Simulation summary

CuTi3 (Pm-3n, No. 223), (111)-oriented surface by DFT (PBEsol) → surface energy 2.3 J/m²